- Cl occupying the Cu site at the (211) twin boundary in θ-CuAl₂, 1.36 solute atoms/nm²: PBEsol (remark: not checked against measurements; may include another fault beside the boundary) segregation energy from the same sort of site in bulk CuAl₂ (negative if bound) at the most stable site -0.74 eV